At the r²SCAN+rVV10 level, LuI<sub>2</sub> (P-3m1) shows a net magnetic moment μ of 0.00 μB/atom.